First-principles data

amorphous In-Ga-Zn oxide (In:Ga:Zn = 1:3:2), O atom (bonded to 3 Zn; to 1 Ga and 2 Zn without the defect; 2.70 Å from the defect) at an O vacancy (charge +2; the missing O was bonded to 1 In, 1 Ga and 1 Zn; nearest metals In at 2.2 Å, Ga at 2.5 Å, Zn at 2.7 Å, Zn at 3.0 Å and Ga at 3.8 Å) | r2SCAN (remark: not checked against measurements; a learned potential made the glass; includes a lasting rearrangement of the glass; without the cell's charged background, about 0.2 eV higher per unit of positive charge; with the core hole its sign may differ) | initial-state O 1s binding energy relative to the average for oxygen in the defect-free film: -0.67 eV | initial-state chemical shift of the O 1s XPS binding energy from the same atom's defect-free value: -0.47 eV
gas-phase dissociative electron attachment e⁻ + Ta(OEt)4 → Ta(OEt)3⁻ + OEt | r2SCAN-D4//ωB97X-D3(BJ) (remark: not checked against measurements; a structure keeps a stray imaginary mode) | thermochemical onset at 0 K: 4.18 eV